- wurtzite AlN with 4.17% Li and 8.33% Ti on the cation sublattice, zero pressure, single Al42Ti4Li2N48 SQS realization, lowest switching path found with all atoms free to move independently, 48 f.u.: PBEsol (remark: not checked against measurements) switching barrier 67.5 meV per formula unit
- In-substituted wurtzite Al0.75Sc0.25N (12.5% cation-site substitution), no applied stress, one quasirandom Al30Sc12In6N48 supercell, single-domain homogeneous reversal by way of the h-BN-type structure: LDA (remark: not checked against measurements) switching barrier 120.9 meV per formula unit, energy of the reversed state relative to the start, with the dopants left in place 6.6 meV per formula unit, spontaneous polarization (half the charge switched along c) 117.3 μC/cm²
- wurtzite AlN in which Ca replaces 4.17% of the cations and O replaces 4.17% of the anions, no applied stress, one quasirandom Al46Ca2N46O2 supercell, single-domain homogeneous reversal by way of the h-BN-type structure: HSE06 on r²SCAN+rVV10 geometries (remark: not checked against measurements) switching barrier 212.5 meV per formula unit
- polar orthorhombic (Pca21) HfO2 with La on 6.25% of the cation sites, Ce on 3.12% of the cation sites and compensating vacancies on 1.56% of the O sites, stress-free, one quasi-random Hf29La2CeO63 cell, uniform polarization reversal through the tetragonal structure: r²SCAN+rVV10 (remark: not checked against measurements; the tetragonal structure is distorted) switching barrier 65.3 meV per formula unit, energy of the reversed state relative to the start, with the dopants left in place 36.2 meV per formula unit, spontaneous polarization (half the charge switched along c) 46.4 μC/cm²
- polar o-Hf0.5Zr0.5O2 with 3.12% of the cations replaced by Ca and 1.56% of the O sites left vacant as compensation, biaxially strained (+3%) (001) film, single Zr16Hf15CaO63 SQS, coherent polarization reversal by exchange of the polar and nonpolar spacer layers: r²SCAN+rVV10 (remark: not checked against measurements; the path passes a structure below both polar states) switching barrier 5.5 meV per formula unit
- polar Pca2₁ ZrO2 with cation-site La and anion-site F fractions of 3.12% and 1.56% respectively, zero stress, one Zr31LaO63F SQS supercell, coherent switching path through the t-phase: PBEsol (remark: not checked against measurements) switching barrier 37.9 meV per formula unit, energy of the reversed state relative to the start, with the dopants left in place 1.4 meV per formula unit, spontaneous polarization (half the charge switched along c) 51.7 μC/cm²
- Pca2₁ HfO2 with 6.25% Ce on the cation sites, biaxially strained (-1%) (001) film, single Hf30Ce2O64 SQS, coherent polarization reversal by exchange of the polar and nonpolar spacer layers: LDA (remark: not checked against measurements) switching barrier 63.5 meV per formula unit, energy of the reversed state relative to the start, with the dopants left in place 0.0 meV per formula unit, spontaneous polarization (half the charge switched along c) 56.4 μC/cm²
- polar orthorhombic (Pca21) Hf0.5Zr0.5O2 with Ce on 25% of the cation sites, stress-free, one quasi-random Hf12Zr12Ce8O64 cell, lowest unconstrained path found for polarization reversal in 32 formula units: r²SCAN+rVV10 (remark: not checked against measurements; the saddle is unconfirmed) switching barrier 9.0 meV per formula unit
- polar o-Hf0.5Zr0.5O2 with 6.25% of the cations replaced by Al and 1.56% of the O sites left vacant as compensation, ε = -2% (biaxial), (001) film, Hf15Zr15Al2O63 SQS supercell, uniform P reversal along the tetragonal-mediated path: PBEsol (remark: not checked against measurements) switching barrier 55.6 meV per formula unit, energy of the reversed state relative to the start, with the dopants left in place 39.2 meV per formula unit, spontaneous polarization (half the charge switched along c) 52.1 μC/cm²
- wurtzite ZnO with Mg on 75% of the cation sites, stress-free, one quasi-random Mg36Zn12O48 cell, lowest unconstrained path found for polarization reversal in 48 formula units: LDA (remark: not checked against measurements; the path passes a structure below both polar states; its saddle is one of uniform reversal) switching barrier 9.4 meV per formula unit
- polar o-Hf0.5Zr0.5O2 with 3.12% of the cations replaced by Mg and 1.56% of the O sites left vacant as compensation, biaxially strained (-3%) (111) film, single Zr16Hf15MgO63 SQS, coherent polarization reversal by exchange of the polar and nonpolar spacer layers: LDA (remark: not checked against measurements) switching barrier 39.2 meV per formula unit, energy of the reversed state relative to the start, with the dopants left in place 33.0 meV per formula unit, spontaneous polarization (half the charge switched along c) 57.2 μC/cm²
- polar Pca2₁ HfO2 with cation-site Y and anion-site F fractions of 3.12% and 1.56% respectively, zero pressure, single Hf31YO63F SQS realization, lowest switching path found with all atoms free to move independently, 32 f.u.: HSE06 on r²SCAN+rVV10 geometries (remark: not checked against measurements) switching barrier 68.0 meV per formula unit
- Sc-substituted wurtzite GaN (33.3% cation-site substitution), zero pressure, single Ga32Sc16N48 SQS realization, lowest switching path found with all atoms free to move independently, 48 f.u.: PBEsol (remark: not checked against measurements) switching barrier 82.1 meV per formula unit
- Pca2₁ ZrO2 with 6.25% Ti on the cation sites, stress-free cell, one SQS of composition Zr30Ti2O64, uniform +P to -P reversal, polar ↔ spacer layers: HSE06 on r²SCAN+rVV10 geometries (remark: not checked against measurements; the band's highest image may be no saddle; may be too low, as this method's own top may lie elsewhere; another path to the same state is lower) switching barrier 20.5 meV per formula unit
- Pca2₁ HfO2 with 6.25% Te on the cation sites, stress-free cell, one SQS of composition Hf30Te2O64, uniform +P to -P reversal, polar ↔ spacer layers: HSE06 on r²SCAN+rVV10 geometries (remark: not checked against measurements; may be too low, as this method's own top may lie elsewhere) switching barrier 35.9 meV per formula unit
- polar o-HfO2 with 3.12% of the cations replaced by Pb and 1.56% of the O sites left vacant as compensation, zero pressure, single Hf31PbO63 SQS realization, lowest switching path found with all atoms free to move independently, 32 f.u.: LDA (remark: not checked against measurements) switching barrier 55.4 meV per formula unit
- Lu-substituted wurtzite Al0.75Sc0.25N (2.08% cation-site substitution), zero pressure, single Al35Sc12LuN48 SQS realization, lowest switching path found with all atoms free to move independently, 48 f.u.: LDA (remark: not checked against measurements) switching barrier 74.5 meV per formula unit
- wurtzite AlN with Zn on 4.17% of the cation sites and V on 2.08% of the cation sites, stress-free, one quasi-random Al45Zn2VN48 cell, uniform polarization reversal through the layered hexagonal structure: r²SCAN+rVV10 (remark: not checked against measurements) switching barrier 213.8 meV per formula unit, energy of the reversed state relative to the start, with the dopants left in place 1.3 meV per formula unit, spontaneous polarization (half the charge switched along c) 134.4 μC/cm²
- O-deficient orthorhombic Pca2_1 HfO2 with uncompensated vacancies on 4.69% of the O sites, Hf32O61 simulation cell under stress-free conditions, homogeneous 180° switching through the Pbcm structure with oxygen crossing the metal-atom planes: HSE06 on r²SCAN+rVV10 geometries (remark: not checked against measurements) switching barrier 168.4 meV per formula unit
- polar orthorhombic (Pca21) HfO2 with N on 3.12% of the anion sites and compensating vacancies on 1.56% of the O sites, Hf32O61N2 cell at zero stress, coherent polarization reversal via the tetragonal structure: PBEsol (remark: not checked against measurements) switching barrier 66.8 meV per formula unit, energy of the reversed state relative to the start, with the dopants left in place 13.5 meV per formula unit, spontaneous polarization (half the charge switched along c) 50.5 μC/cm²
- Pca2₁ HfO2 with 6.25% Si on the cation sites, ε = +2% (biaxial), (111) film, Hf30Si2O64 SQS supercell, uniform P reversal along the tetragonal-mediated path: r²SCAN+rVV10 (remark: not checked against measurements; the polar phase is strongly distorted; the path passes a structure below both polar states; the tetragonal structure is distorted) switching barrier 8.8 meV per formula unit
- polar o-ZrO2 with 6.25% of the cations replaced by Gd and 1.56% of the O sites left vacant as compensation, zero stress, one Zr30Gd2O63 SQS supercell, coherent switching path through the t-phase: LDA (remark: not checked against measurements) switching barrier 26.6 meV per formula unit, energy of the reversed state relative to the start, with the dopants left in place 15.2 meV per formula unit, spontaneous polarization (half the charge switched along c) 49.7 μC/cm²
- wurtzite GaN with 4.17% Ca and 2.08% Ta on the cation sublattice, no applied stress, one quasirandom Ga45Ca2TaN48 supercell, single-domain homogeneous reversal by way of the h-BN-type structure: r²SCAN+rVV10 (remark: not checked against measurements) switching barrier 425.3 meV per formula unit, energy of the reversed state relative to the start, with the dopants left in place 0.8 meV per formula unit, spontaneous polarization (half the charge switched along c) 130.9 μC/cm²
- polar orthorhombic (Pca21) ZrO2 with Ce on 3.12% of the cation sites, stress-free, one quasi-random Zr31CeO64 cell, uniform polarization reversal with oxygen crossing the cation planes, through Pbcm: PBEsol (remark: not checked against measurements) switching barrier 134.4 meV per formula unit, energy of the reversed state relative to the start, with the dopants left in place -0.1 meV per formula unit, spontaneous polarization (half the charge switched along c) 67.2 μC/cm²
- polar orthorhombic HfO2 (space group Pca2_1) with 6.25% of the cations replaced by Sc and 6.25% by Ta, zero stress, single Hf28Sc2Ta2O64 SQS, homogeneous polarization switching via Pbcm, O ions crossing the cation planes: LDA (remark: not checked against measurements) switching barrier 159.3 meV per formula unit, energy of the reversed state relative to the start, with the dopants left in place 0.5 meV per formula unit, spontaneous polarization (half the charge switched along c) 67.5 μC/cm²
- wurtzite GaN with 33.3% Ca and 16.7% Ta on the cation sublattice, no applied stress, one quasirandom Ga24Ca16Ta8N48 supercell, single-domain homogeneous reversal by way of the h-BN-type structure: LDA (remark: not checked against measurements) switching barrier 91.0 meV per formula unit, energy of the reversed state relative to the start, with the dopants left in place -6.0 meV per formula unit, spontaneous polarization (half the charge switched along c) 111.2 μC/cm²
- Lu-substituted wurtzite GaN (8.33% cation-site substitution), (0001) film, -3% biaxial strain, Ga44Lu4N48 SQS cell, homogeneous polarization switching via the h-BN-like structure: HSE06 on r²SCAN+rVV10 geometries (remark: not checked against measurements) switching barrier 612.5 meV per formula unit
- polar o-Hf0.5Zr0.5O2 with 6.25% of the cations replaced by La and 1.56% of the O sites left vacant as compensation, biaxially strained (-3%) (111) film, single Hf15Zr15La2O63 SQS, coherent polarization reversal by exchange of the polar and nonpolar spacer layers: r²SCAN+rVV10 (remark: not checked against measurements) switching barrier 40.8 meV per formula unit, energy of the reversed state relative to the start, with the dopants left in place 35.8 meV per formula unit, spontaneous polarization (half the charge switched along c) 48.2 μC/cm², spontaneous polarization (normal to the film) 29.1 μC/cm²
- wurtzite ZnO with 4.17% Li and 4.17% Ga on the cation sublattice, no applied stress, one quasirandom Zn44Li2Ga2O48 supercell, single-domain homogeneous reversal by way of the h-BN-type structure: r²SCAN+rVV10 (remark: not checked against measurements) switching barrier 96.6 meV per formula unit, energy of the reversed state relative to the start, with the dopants left in place -0.5 meV per formula unit, spontaneous polarization (half the charge switched along c) 85.5 μC/cm²
- Y-substituted wurtzite AlN (16.7% cation-site substitution), zero pressure, single Al40Y8N48 SQS realization, lowest switching path found with all atoms free to move independently, 48 f.u.: LDA (remark: not checked against measurements) switching barrier 63.1 meV per formula unit
- polar orthorhombic (Pca21) ZrO2 with Er on 6.25% of the cation sites and compensating vacancies on 1.56% of the O sites, stress-free, one quasi-random Zr30Er2O63 cell, lowest unconstrained path found for polarization reversal in 32 formula units: PBEsol (remark: not checked against measurements) switching barrier 26.7 meV per formula unit
- wurtzite AlN with Mg on 33.3% of the cation sites and Ta on 16.7% of the cation sites, stress-free, one quasi-random Al24Mg16Ta8N48 cell, uniform polarization reversal through the layered hexagonal structure: r²SCAN+rVV10 (remark: not checked against measurements) switching barrier 18.9 meV per formula unit, energy of the reversed state relative to the start, with the dopants left in place -15.4 meV per formula unit, spontaneous polarization (half the charge switched along c) 110.8 μC/cm²